Computed values

Crystal  Symmetry  System  Theory  Remark  Result
ZrTiZn$_{4}$  F-43m  -  PBEsol+DMFT  -  largest paramagnetic-state d-shell local moment at long times 1.119 Bohr magnetons; max. instantaneous d moment 1.972 Bohr magnetons; quasiparticle mass enhancement 1.678
Ti$_{6}$Sc$_{2}$O  P-3m1  -  PBEsol+DMFT  -  largest paramagnetic-state d-shell local moment at long times 0.178 Bohr magnetons; max. instantaneous d moment 1.658 Bohr magnetons; quasiparticle mass enhancement 1.233
PdCuPO  P4/nmm  -  PBEsol+DMFT  -  largest paramagnetic-state d-shell local moment at long times 0.383 Bohr magnetons; max. instantaneous d moment 0.863 Bohr magnetons; quasiparticle mass enhancement 1.819
Nb$_{2}$Cu  P4/nmm  -  PBEsol+DMFT  -  largest paramagnetic-state d-shell local moment at long times 0.136 Bohr magnetons; max. instantaneous d moment 1.772 Bohr magnetons; quasiparticle mass enhancement 1.108
YCoAl$_{5}$  P4/mmm  uniaxial [100] strain of +3%  PBEsol+DMFT  -  largest paramagnetic-state d-shell local moment at long times 0.036 Bohr magnetons; max. instantaneous d moment 1.329 Bohr magnetons; quasiparticle mass enhancement 1.097
TiHfSSe$_{3}$  P3m1  -  PBEsol+DMFT  -  largest paramagnetic-state d-shell local moment at long times 0.067 Bohr magnetons; max. instantaneous d moment 1.453 Bohr magnetons; quasiparticle mass enhancement 1.084
Cd2MnS3  P63mc  +1% biaxial strain in the (11-20) plane  PBEsol+DMFT  not the ground state  largest paramagnetic-state d-shell local moment at long times 4.821 Bohr magnetons; max. instantaneous d moment 4.839 Bohr magnetons
VW  Pm-3m  -  PBEsol+DMFT  -  largest paramagnetic-state d-shell local moment at long times 0.126 Bohr magnetons; max. instantaneous d moment 1.780 Bohr magnetons; quasiparticle mass enhancement 1.114